At the HSEsol level, a 2D sheet of trigonal MgI2 (P3m1) (2 layers) shows a CBM depth below vacuum of 2.6 eV.

At the AM05 level, a neutral Ir-site vacancy (V_Ir) in tetragonal CuIr2Ti (P4/mmm) (32-atom cell) shows an electronic DOS in a window of about ±0.4 eV centered on the Fermi energy of 0.709 states/eV per atom.

According to LDA, cubic Cs2SiF6 (Fm-3m) has a me* of 0.56 m₀.

According to HSE06, the trigonal Bi2Zn2Ca (10-11) surface (P-3m1) (7.0 Å film) has a VBM depth below vacuum of 4.5 eV.

At the BEEF-vdW level, monoclinic Ga5InS8 (P2/m) shows a ΔEf of -0.6 eV per atom.

According to SevenNet-l3i5 (machine-learned potential), Si substituting for Ge in thortveitite-type Sc2Ge2O7 (C2/m) (1 in 6) has a substitution energy E_sub of -3.4 eV.

According to HSE06, the (100) surface of MgY2Ga2 (P4/mbm) (14.6 Å film) has a calculated band gap Eg of 0.0 eV.

According to rev-vdW-DF2, a neutral H interstitial (H_i) in orthorhombic KRb4I5 (Immm) (30-atom cell, from the pure elements) (remark: doubtful: it includes the strain energy of another functional's geometry) has an energy of formation of 2.1 eV.

At the AM05 level, a neutral Cd-site vacancy (V_Cd) (site 3 of 7) in trigonal ZnCd7S5Se3 (P3m1) (48-atom cell) (remark: doubtful: the moment doesn't fit the electron count, so bands are partly filled on this k-mesh) shows a net spin magnetisation per cell of 0.861 μB and a maximum spin magnetic moment on a single atom of 0.192 μB.

At the LDA level, tetragonal Cu2MgSiS4 (I-42m) shows a me* of 0.23 m₀.

At the PBEsol level, Cu substituting for Co (site 1 of 2) in MgCo (Fd-3m) (1 in 12) shows an electronic DOS in a window of about ±0.4 eV centered on the Fermi energy of 0.976 states/eV per atom, a spin polarisation near the Fermi level of -37.80 %, a net spin magnetisation per cell of 10.9 μB and a maximum spin magnetic moment on a single atom of 1.456 μB.

At the PBEsol level, a (001)-oriented slab of CuPd3Ba3 (about 15 Å thick (on the ordered crystal's own axes), with Zn for the outermost Pd) shows a ⟨dNN⟩ of 2.791 Å, an out-of-plane distance between the outermost atoms of 12.62 Å and a distance from a substituted site to the nearest host atom in the film of 2.536 Å.

According to SG4, trigonal CuNiBa6 (P-31c) has an electronic DOS in a window of about ±0.4 eV centered on the Fermi energy of 0.974 states/eV per atom.

At the HSE06 level, a (11-20) film of Ti2GaN (about 9 Å thick (on the ordered crystal's own axes), with Fe for the outermost Ti) shows a calculated band gap Eg of 0.0 eV.

At the LDA level, a neutral N interstitial (N_i) in tetragonal Al4Ti2Y (I4/mmm) (28-atom cell, from the pure elements) (remark: doubtful: it includes the strain energy of another functional's geometry) shows an energy of formation of -2.8 eV.

According to PBEsol, monoclinic AuK2I5 (C2/m) has a ΔEf of -1.0 eV per atom.

According to EV93, a Co-for-Ge substitution (Co_Ge) in tetragonal GeS2 (P42/nmc) (1 in 8) (remark: doubtful: the moment doesn't fit the electron count, so bands are partly filled on this k-mesh) has a net spin magnetisation per cell of 3.222 μB and a maximum spin magnetic moment on a single atom of 2.011 μB.

According to HSE06+D3(BJ), rhombohedral VP2S6 (R3) has a magnetization M of 0.1 μB per atom.

At the HSE06 level, a S-for-Se substitution (S_Se) in rhombohedral In3Se (R-3m) (1 in 7) shows an electronic DOS in a window of about ±0.4 eV centered on the Fermi energy of 0.333 states/eV per atom.

According to SevenNet-0 (machine-learned potential), the (110) surface of Hf3Ru2Ni (P4/mmm) (9.0 Å film) has an E_surf of 1.5 J/m².

At the HISS level, a Se substitutional (Se_C) in rhombohedral graphite (C) (1 in 50) shows a calculated width of the largest electronic gap close to EF of 0.602 eV and a calculated ε(lowest unoccupied) − ε(highest occupied) of 0.602 eV. Measurements on undoped C (diamond, Fd-3m) find a band gap of 5.48 eV (CVD).

According to r2SCAN+D3(BJ)-ATM, the L10 PtV (101) surface (11.0 Å film) has an electronic DOS in a window of about ±0.2 eV centered on the Fermi energy of 0.895 states/eV per atom.

At the LDA level, a Hf-for-Ta substitution (Hf_Ta) in wolframite-type TaScO4 (1 in 4) shows a calculated width of the largest electronic gap close to EF of 3.859 eV and a calculated ε(lowest unoccupied) − ε(highest occupied) of 0.000 eV.

According to PBEsol, the (10-10) surface of LaPdPb (P-62m) (20.1 Å film) has a vacuum work function of 3.0 eV.